compound; space group; system; method; surface energy [J/m2]
(100) NbP2Ta surface; Imm2; film thickness 6.6 Å; DFT-PBEsol; 2.9